Computed values

We ran r2SCAN meta-GGA on Sn8S4SeTe3 in C2/m (uniaxially strained by -1% along [001]) and found that its maximum first-shell bond length around sulfur is 3.129 angstrom and its average transverse strain is 0.336 %.
When Cs2PdS2 in Cmc21 (-1.2% biaxial strain in the (100) plane) is calculated with HSE06 hybrid DFT, the maximum first-shell bond length around sulfur is 2.392 angstrom and the strain perpendicular to the (100) plane is 0.388 %.
We ran r2SCAN meta-GGA on Sn4Zn2S3Se3 in C2/m (under 4.5 GPa) and found that its maximum first-shell bond length around sulfur is 2.863 angstrom and its volume change is -8.071 %.
We ran r²SCAN+D3(BJ) on stibnite Sb2S3 in Pnma (-1.5% (100) biaxial strain) and found that its maximum first-shell bond length around sulfur is 2.656 angstrom and its strain perpendicular to the (100) plane is 1.384 %.
We ran HSE06 hybrid DFT on Zn6S2Te3Se in P1 (under 2 GPa) and found that its maximum first-shell bond length around sulfur is 2.382 angstrom and its volume change is -3.177 %.
When InSH in Pm (uniaxially strained by +2% along [001]) is calculated with HSE06+D3, the maximum first-shell bond length around sulfur is 2.526 angstrom and the average transverse strain is -0.415 %.
When Y3InS6 in Cmc21 (uniaxially strained by -2.25% along [100]) is calculated with HSE06 hybrid DFT, the maximum first-shell bond length around sulfur is 2.916 angstrom and the average transverse strain is 0.533 %.
We ran r2SCAN meta-GGA on Ni2AgS4 in P2/m (under 3 GPa) and found that its maximum first-shell bond length around sulfur is 2.743 angstrom and its volume change is -3.252 %.
When WSSe in Pm (uniaxially strained by +2.25% along [001]) is calculated with r²SCAN+D3(BJ), the maximum first-shell bond length around sulfur is 2.419 angstrom.
We ran HSE06 hybrid DFT on La2YIn3S6 in C2/m (+0.75% (010) biaxial strain) and found that its maximum first-shell bond length around sulfur is 3.364 angstrom and its strain perpendicular to the (010) plane is -0.487 %.
When C18H12CuS12 in P-1 is calculated with r²SCAN+D3(BJ), the maximum first-shell bond length around sulfur is 1.742 angstrom.
When NbWS2Se2 in Pm (+0.8% (001) biaxial strain) is calculated with r²SCAN+D3(BJ), the maximum first-shell bond length around sulfur is 2.442 angstrom and the strain perpendicular to the (001) plane is -0.302 %.
When TiVSn2S8 in P2/m (-1% biaxial strain in the (001) plane) is calculated with r²SCAN+D3(BJ), the maximum first-shell bond length around sulfur is 2.583 angstrom and the strain perpendicular to the (001) plane is 0.385 %.
When CS2 in Cmce (under 1 GPa) is calculated with HSE06+D3, the maximum first-shell bond length around sulfur is 1.541 angstrom and the volume change is -15.27 %.
When BeHg4Se3S2 in Imm2 (under 2 GPa) is calculated with r2SCAN meta-GGA, the maximum first-shell bond length around sulfur is 2.539 angstrom and the volume change is -3.160 %.
We ran r2SCAN meta-GGA on V5S8 in C2/m (+0.5% (100) biaxial strain) and found that its maximum first-shell bond length around sulfur is 2.503 angstrom and its strain perpendicular to the (100) plane is -0.232 %.
We ran HSE06 hybrid DFT on ZnCd4S4Se in P1 and found that its maximum first-shell bond length around sulfur is 2.558 angstrom.
When MnP-type VS (-1.6% (010) biaxial strain) is calculated with r2SCAN meta-GGA, the maximum first-shell bond length around sulfur is 2.477 angstrom and the strain perpendicular to the (010) plane is 1.385 %.
When Sr6TeS4Se in C2/m (under 1 GPa) is calculated with HSE06 hybrid DFT, the maximum first-shell bond length around sulfur is 3.111 angstrom and the volume change is -2.054 %.
When orthorhombic Bi2S3 (-1.5% (100) biaxial strain) is calculated with r²SCAN+D3(BJ), the maximum first-shell bond length around sulfur is 2.984 angstrom and the strain perpendicular to the (100) plane is 1.473 %.
When orthorhombic AgCNS in Pnnm (+2% biaxial strain in the (001) plane) is calculated with r2SCAN meta-GGA, the maximum first-shell bond length around sulfur is 1.646 angstrom and the strain perpendicular to the (001) plane is -2.862 %.
When HfS3 in P21/m (uniaxially strained by +1.5% along [100]) is calculated with HSE06+D3, the maximum first-shell bond length around sulfur is 2.724 angstrom and the average transverse strain is -0.211 %.
We ran HSE06+D3 on S in Cmcm (under 3 GPa) and found that its maximum first-shell bond length around sulfur is 1.856 angstrom and its volume change is -17.93 %.
We ran HSE06 hybrid DFT on orthorhombic Cu2CdGeS4 (-0.5% (010) biaxial strain) and found that its maximum first-shell bond length around sulfur is 2.554 angstrom and its strain perpendicular to the (010) plane is 0.499 %.
When PSF3 in Pmn21 (under 2 GPa) is calculated with HSE06+D3, the maximum first-shell bond length around sulfur is 1.856 angstrom and the volume change is -16.12 %.
We ran HSE06 hybrid DFT on ordered PtSe0.125S0.875 in P1 (uniaxially strained by +1.6% along [010]) and found that its maximum first-shell bond length around sulfur is 2.379 angstrom and its average transverse strain is -0.531 %.
We ran HSE06+D3 on C14H4S12 in P21 (uniaxially strained by -1.6% along [100]) and found that its maximum first-shell bond length around sulfur is 1.753 angstrom.
We ran HSE06 hybrid DFT on Cd3S2Te in Cm (+3% (001) biaxial strain) and found that its maximum first-shell bond length around sulfur is 2.681 angstrom and its strain perpendicular to the (001) plane is -2.358 %.
We ran r2SCAN meta-GGA on BaCuSO in Pmmm and found that its maximum first-shell bond length around sulfur is 2.182 angstrom.
When CuAg3Zn2Si2S8 in P1 (+1% uniaxial strain along [010]) is calculated with r2SCAN meta-GGA, the maximum first-shell bond length around sulfur is 2.580 angstrom and the average transverse strain is -0.345 %.
We ran r2SCAN meta-GGA on Ag3PS4 in Pmn21 and found that its maximum first-shell bond length around sulfur is 2.066 angstrom.
When Ag2HgSnSTe3 in Cm (+0.8% (010) biaxial strain) is calculated with r2SCAN meta-GGA, the maximum first-shell bond length around sulfur is 2.814 angstrom and the strain perpendicular to the (010) plane is -0.723 %.